monoclinic HfO2 [P21/c], Li on Hf's site, charge -3, atom: O with 2 Hf at 1.96 to 2.03 Å and 1 Li at 2.01 Å, 2.0 Å from the defect
functional: HSE06 ΔSCF on r2SCAN geometries
remark: such values missed their lab check
oxygen 1s core-electron binding energy minus its value at the same site in the defect-free lattice: -1.41 eV
O 1s core-level binding energy shift relative to the average over O sites in the perfect crystal: -1.67 eV